formula & space group & functional & theoretical band gap [eV] \\
\hline
Mo$_{2}$ZrC$_{2}$ & Immm, no. 71 & HSE & 0.00 \\